1. SnSSe [P2$_{1}$/m]: PBE+D3(BJ) shortest Sn–neighbor distance in the first coordination shell 2.592 Å, longest Sn–neighbour distance in the first coordination sphere 2.719 Å
2. SnGe$_{2}$Si$_{3}$N$_{8}$ [Pm]: GGA-PBEsol shortest Sn–neighbor distance in the first coordination shell 1.953 Å, longest Sn–neighbour distance in the first coordination sphere 2.035 Å
3. PtCu$_{3}$Sn$_{4}$ [P2/m]: GGA-PBE shortest Sn–neighbor distance in the first coordination shell 2.719 Å, longest Sn–neighbour distance in the first coordination sphere 2.784 Å
4. TiSnSe$_{4}$ [P2/m]: r2SCAN+D3(BJ) shortest Sn–neighbor distance in the first coordination shell 2.678 Å, longest Sn–neighbour distance in the first coordination sphere 2.734 Å
5. Sn$_{3}$Ge$_{3}$N$_{8}$ [C2]: r²SCAN shortest Sn–neighbor distance in the first coordination shell 2.016 Å, longest Sn–neighbour distance in the first coordination sphere 2.073 Å
6. Ag$_{3}$SnP$_{7}$ [P2$_{1}$/m]: r²SCAN shortest Sn–neighbor distance in the first coordination shell 2.619 Å, longest Sn–neighbour distance in the first coordination sphere 2.865 Å
7. Ni$_{3}$Sn$_{2}$Sb$_{2}$ [C2/m]: GGA-PBE shortest Sn–neighbor distance in the first coordination shell 2.647 Å, longest Sn–neighbour distance in the first coordination sphere 2.973 Å
8. Pb$_{2}$Sn$_{4}$S$_{3}$Se$_{3}$ [P2/m]: GGA-PBEsol shortest Sn–neighbor distance in the first coordination shell 2.921 Å, longest Sn–neighbour distance in the first coordination sphere 2.936 Å
9. SnGe3Te4 [Pm]: rev-vdW-DF2 shortest Sn–neighbor distance in the first coordination shell 2.999 Å, longest Sn–neighbour distance in the first coordination sphere 3.307 Å
10. Au$_{10}$SnBi [C2]: GGA-PBE shortest Sn–neighbor distance in the first coordination shell 2.938 Å, longest Sn–neighbour distance in the first coordination sphere 3.030 Å
11. SnGeSi$_{10}$ [Cm]: GGA-PBE shortest Sn–neighbor distance in the first coordination shell 2.528 Å, longest Sn–neighbour distance in the first coordination sphere 2.580 Å
12. Zn$_{2}$PbSn [Pm]: GGA-PBE shortest Sn–neighbor distance in the first coordination shell 2.984 Å, longest Sn–neighbour distance in the first coordination sphere 3.133 Å
13. Sn$_{3}$GeO$_{8}$ [C2/m]: GGA-PBE shortest Sn–neighbor distance in the first coordination shell 2.048 Å, longest Sn–neighbour distance in the first coordination sphere 2.107 Å
14. Sn$_{3}$Ge$_{5}$ [Pm]: r²SCAN shortest Sn–neighbor distance in the first coordination shell 2.608 Å, longest Sn–neighbour distance in the first coordination sphere 2.798 Å
15. CuSn$_{4}$AuBi$_{4}$ [C2]: GGA-PBE shortest Sn–neighbor distance in the first coordination shell 2.794 Å, longest Sn–neighbour distance in the first coordination sphere 3.386 Å
16. Ag$_{5}$NiSn$_{2}$ [Pm]: GGA-PBEsol shortest Sn–neighbor distance in the first coordination shell 2.757 Å, longest Sn–neighbour distance in the first coordination sphere 3.081 Å